First-principles data

Crystal  Space group  Case  Method  Result
intermetallic HfTiNb₄  Amm2  1:1 superlattice  HSE  calculated Eg 0.0 eV
Ag4InGa  Amm2  1 + 1 superlattice  LDA  near-Fermi-level density of states (DOS, window half-width ≈ 0.4 eV) 0.281 states/eV per atom